DFT results

1. Cu 4-mer on clean Ge(100) reconstructed p(2×2) with buckled dimers, lowest-energy geometry found, no chemical reaction with the support: rev-vdW-DF2 (remark: the same calculation in r2SCAN+rVV10 missed its lab check; may include a change of the surface itself; an atom lies within the surface; includes a change of depth between the clusters; a cluster reacted with the surface in this method) dissociation energy into adsorbed 2-atom and 2-atom clusters -0.17 eV
2. 4-atom Mn cluster on CH3-covered Si(111) with full coverage of one CH3 on each top-layer Si atom, lowest-energy geometry found, no chemical reaction with the support: HSE06+D3(BJ)//r²SCAN+rVV10 (remark: the same calculation in r2SCAN+rVV10 missed its lab check; includes a change of depth between the clusters; another search's cluster is lower in this method; rests on an intact structure that is metastable against reacting with the surface) dissociation energy into adsorbed 2-atom and 2-atom clusters 2.96 eV